AgAlNiTa [F-43m] by LDA → formation energy -0.01 eV/atom
Ag2S2Sr [P-3m1] by RPA@r²SCAN → formation energy -1.11 eV/atom